Calculated properties

SnPbCa2Po3Te (space group #47)
functional: r2SCAN+rVV10
formation energy: -0.97 eV/atom

Ti7Mn8Sn5 (space group Cmcm)
functional: r²SCAN
formation energy: -0.20 eV/atom